First-principles data

* Bi2SeTe2, free-standing 2D crystal: PBEsol min. optical phonon freq. at Γ (imag. as negative) 39.64 cm-1
* FeB-type titanium monosilicide, +1% uniaxial strain along [001]: PBE min. optical phonon freq. at Γ (imag. as negative) 163.4 cm-1
* monoclinic TaNbSe5 [Cm, #8]: MACE-MPA-0 (machine-learned potential) min. optical phonon freq. at Γ (imag. as negative) -42.89 cm-1
* monoclinic Zr8C3N5 [C2/m, #12], C2/m order with 54% unlike pairs: PBEsol min. optical phonon freq. at Γ (imag. as negative) 126.3 cm-1
* trigonal Zn2SbI [P3m1, #156]: LDA min. optical phonon freq. at Γ (imag. as negative) 32.77 cm-1
* ZrTiO4 [P-4m2], at 5 GPa: PBEsol min. optical phonon freq. at Γ (imag. as negative) -139.0 cm-1
* cubic TiSi2 (titanium disilicide) [Fm-3m, #225]: PBEsol min. optical phonon freq. at Γ (imag. as negative) 188.8 cm-1
* CdCl2 (cadmium dichloride), free-standing 2D crystal: PBE min. optical phonon freq. at Γ (imag. as negative) 114.5 cm-1
* La2ScYO6 [P4/mmm]: PET-OMat-S (machine-learned potential) min. optical phonon freq. at Γ (imag. as negative) -253.9 cm-1
* orthorhombic Ta5WN6 [Pmm2, #25]: PET-OMAD-S (machine-learned potential) min. optical phonon freq. at Γ (imag. as negative) 116.8 cm-1
* tetragonal Ge4C [I-4m2, #119]: GFN1-xTB (tight binding) min. optical phonon freq. at Γ (imag. as negative) 45.02 cm-1
* rhombohedral Ti2CN [R-3m, #166], on the lattice of Zr2CN: PBEsol min. optical phonon freq. at Γ (imag. as negative) 75.96 cm-1